Relaxed structures from a DFT study of these cases:
- the reaction Zr(acnac)* + F* + Hacnac(g) → Zr(acnac)2* + HF(g) (acnac = 4-iminopent-2-en-2-olate) at a top Zr atom (originally bonded to 6 F) on β-ZrF4(100)
- the reaction Zr(acnac)2* + 2 F* → Zr vacancy + ZrF2(acnac)2(g) (acnac = 4-iminopent-2-en-2-olate) at a top Zr atom (originally bonded to 6 F) on β-ZrF4(100)
- the reaction Zr* + 4 F* → Zr vacancy + ZrF4(g) at a top Zr atom (originally bonded to 6 F) on β-ZrF4(100)
- the reaction Zr* + 4 F* + 2 Hacnac(g) → Zr vacancy + ZrF2(acnac)2(g) + 2 HF(g) (acnac = 4-iminopent-2-en-2-olate) at a top Zr atom (originally bonded to 6 F) on β-ZrF4(100)
- the etch reaction ZrF4(s) + 2 Hacnac(g) → ZrF2(acnac)2(g) + 2 HF(g) (acnac = 4-iminopent-2-en-2-olate) of bulk ZrF4 (C2/c)
- a top Zr atom (originally bonded to 6 F) carrying 1 acnac (the surface has 1 F fewer; acnac = 4-iminopent-2-en-2-olate) on β-ZrF4(100)
- a top Zr atom (originally bonded to 6 F) carrying 2 acnac (the surface has 2 F fewer; acnac = 4-iminopent-2-en-2-olate) on β-ZrF4(100)

They can include metastable forms and reference structures, such as a clean host or a free molecule. Learned potentials proposed many of the starting structures, and made any amorphous part.

A slab (C10F126H16N2O2Zr32), relaxed in r2SCAN+rVV10 with the first 54 atoms held:
188
Lattice="12.5928 0 0 3.1541 12.1914 0 0 0 32.5" pbc="T T F"
F 8.293 0.229 6.013
F 3.203 1.425 6
F 3.574 6.325 6.014
F 11.076 7.521 6
F 10.513 4.226 6.604
F 6.764 6.041 6.618
F 5.794 10.322 6.604
F 14.638 12.137 6.618
F 1.495 4.386 6.896
F 9.369 10.482 6.896
F 5.878 0.895 7.079
F 13.751 6.991 7.079
F 4.005 3.724 7.285
F 11.879 9.819 7.285
Zr 4.113 1.719 7.613
Zr 2.83 5.574 7.57
Zr 11.987 7.815 7.613
Zr 10.704 11.67 7.57
F 10.845 2.102 8.087
F 6.126 8.197 8.088
F 8.74 5.354 8.188
F 4.021 11.45 8.188
F 11.486 5.972 8.32
F 6.767 12.068 8.32
F 4.787 5.819 8.4
F 12.66 11.915 8.4
Zr 11.532 0.152 8.48
Zr 10.416 4.125 8.471
Zr 6.812 6.248 8.48
Zr 5.697 10.221 8.471
F 7.436 0.999 9.049
F 2.662 2.151 9
F 2.717 7.094 9.049
F 10.536 8.247 9.001
F 0.376 1.393 9.327
F 5.309 2.244 9.284
F 8.855 3.015 9.265
F 12.305 3.808 9.312
F 6.688 4.335 9.289
F 8.249 7.488 9.327
F 13.182 8.34 9.285
F 4.135 9.111 9.265
F 7.586 9.904 9.312
F 14.561 10.431 9.289
F 2.225 4.56 9.396
F 10.1 10.656 9.396
F 10.72 0.757 10.428
Zr 7.088 2.545 10.386
Zr 1.327 2.974 10.4
F 10.132 5.055 10.414
F 6.001 6.853 10.428
Zr 2.369 8.641 10.386
Zr 9.201 9.069 10.4
F 5.413 11.15 10.414
F 6.201 0.958 11.449
F 14.096 7.044 11.432
F 9.711 7.286 11.445
F 1.829 1.195 11.458
F 8.637 1.648 11.496
F 3.095 3.332 11.501
F 8.026 4.061 11.459
F 13.398 4.64 11.539
F 3.921 7.737 11.486
F 10.959 9.434 11.491
F 13.494 9.587 11.537
F 3.309 10.15 11.46
F 8.661 10.75 11.527
F 12.277 2.465 11.563
F 5.62 3.46 11.57
F 7.569 8.553 11.565
Zr 9.384 5.396 12.341
Zr 4.662 11.483 12.347
F 12.213 0.097 12.363
Zr 10.613 1.465 12.369
F 10.283 3.486 12.394
F 7.495 6.2 12.374
Zr 5.88 7.56 12.373
F 5.579 9.584 12.37
F 12.96 11.789 12.742
F 5.101 5.674 12.762
F 11.39 5.674 12.773
F 6.668 11.783 12.794
F 2.707 5.188 13.121
Zr 13.411 5.989 13.148
F 12.475 7.882 13.093
F 10.56 11.262 13.106
F 4.613 1.78 13.208
Zr 4.288 3.811 13.183
Zr 12.182 9.911 13.156
Zr 8.685 12.076 13.153
F 1.492 0.634 13.993
F 6.924 1.241 13.97
F 9.307 1.794 13.993
F 8.607 4.346 14.021
F 9.384 6.768 13.961
F 2.167 7.355 13.992
F 4.568 7.884 13.973
F 8.379 10.126 14
F 3.916 10.414 14.005
F 11.818 1.851 14.088
F 2.649 2.845 14.059
F 6.221 3.653 14.076
F 13.115 4.077 14.065
F 7.079 7.986 14.075
F 10.577 8.929 14.081
F 14.076 9.742 14.06
F 4.913 0.126 15.133
Zr 7.812 2.726 15.101
F 4.165 4.609 15.131
F 12.693 6.348 15.061
Zr 8.848 8.423 15.125
F 12.024 10.759 15.08
Zr 0.964 2.28 15.183
Zr 3.098 8.854 15.154
F 9.562 3.236 16.106
F 4.919 9.187 16.137
F 2.696 1.464 16.202
F 6.039 2.194 16.174
F 8.002 6.769 16.164
F 3.487 7.024 16.225
F 13.936 8.315 16.234
F 9.774 10.062 16.219
F 8.241 1.004 16.26
F 1.908 3.861 16.311
F 10.399 7.578 16.268
F 0.309 0.712 16.409
F 12.169 3.132 16.393
F 2.737 10.384 16.421
F 7.487 9.176 16.492
F 7.357 4.2 16.552
Zr 4.533 1.09 17.043
F 11.407 5.382 16.963
Zr 12.341 7.212 16.981
Zr 11.302 11.239 17.021
Zr 3.336 5.126 17.057
F 13.3 11.719 17.1
F 6.713 11.454 17.207
F 5.376 5.705 17.268
F 11.941 9.254 17.283
F 4.141 3.199 17.395
F 14.048 6.055 17.421
F 9.425 12.18 17.511
Zr 10.657 3.63 17.876
Zr 7.326 5.75 17.89
Zr 6.002 9.557 17.948
F 11.103 1.644 18.004
Zr 15.142 11.892 18.142
F 9.282 5.391 18.174
F 4.433 10.892 18.243
F 7.079 7.666 18.456
F 4.628 8.365 18.644
H 2.791 9.238 18.746
F 9.09 2.989 18.817
H 1.807 0.996 18.889
F 4.248 1.114 18.926
F 3.379 5.204 18.949
F 12.04 7.144 18.852
N 14.585 9.834 18.968
O 11.526 11.153 18.965
N 0.85 0.99 19.234
F 11.836 4.137 19.289
F 6.878 10.104 19.548
F 6.867 5.008 19.564
O 11.07 0.018 19.929
C 13.888 9.271 19.917
H 2.677 7.604 19.984
C 11.616 10.503 20.109
H 2.742 2.469 20.167
C 0.701 1.78 20.271
H 9.525 10.249 20.425
H 1.522 3.71 20.509
C 14.421 8.005 20.535
C 12.657 9.72 20.515
H 13.64 7.248 20.607
C 1.818 2.675 20.703
C 11.031 0.984 20.802
H 8.952 1.32 20.885
C 12.083 1.837 21.004
C 10.391 10.66 20.952
H 10.184 11.722 21.097
H 12.447 9.205 21.446
C 9.764 1.088 21.58
H 2.16 8.236 21.552
H 1.993 2.583 21.776
H 11.999 2.588 21.776
H 10.489 10.17 21.918
H 9.536 0.131 22.053
H 9.817 1.87 22.334
